Computed values

| Formula | Symmetry | Case | Theory | Remark | Result |
|---|---|---|---|---|---|
| AgHgSI | Pmma | +1.6% biaxial strain in the (001) plane | LMBJ | - | electron effective mass 0.37 m₀ |
| CClN | I4mm | - | LDA | - | electron effective mass 1.19 m₀ |
| AuMnO2 | R-3m | on the lattice of AuCoO2 | r²SCAN | doubtful | calculated VBM–CBM gap 0.00 eV |
| Cs3NaTe4 | Immm | - | LDA | doubtful: it includes the strain energy of another functional's geometry | formation energy -0.78 eV/atom |
| YRhC | P42/mmc | - | HSE06 | - | calculated VBM–CBM gap 0.00 eV |
| BaHgZn2 | R3m | - | GGA-PBEsol | - | lowest zone-center optical phonon frequency (negative if imaginary) 60.75 1/cm |
| Nb2Co4AlGa | P4/mmm | P4/mmm chemical order, 33% hetero-pairs | PET-OMat-S (machine-learned potential) | - | average volume per atom 13.0 A^3/atom |
| V4Ru3Co | P4/mmm | - | AM05 | - | mean density of states in a window of roughly ±0.2 eV centred on EF 1.329 states/eV per atom; spin polarization near EF -11.03 %; largest atomic spin magnetic moment 0.815 Bohr magnetons |